Simulation summary

At the GW (G₀W₀@PBE) level, CaSrF4 [#166] ((0001) in-plane biaxial strain of +1.5%) shows a computed band gap of 10.16 eV.
At the SevenNet-l3i5 (machine-learned potential) level, NaTl-type AlLi ((001) in-plane biaxial strain of +1.5%) shows a volume of 16.2 Å³/atom.
At the GGA-PBE level, SrHfO2 [R3m] (remark: doubtful) shows a mean electron mass of 0.91 m_e.
At the GGA-PBE level, PdAu4Cu3Sn4 [C2/m] (-0.8% uniaxial strain along [010]) shows a longest distance from Cu to its first shell of neighbours of 2.952 Å and a mean transverse strain of 0.331 %.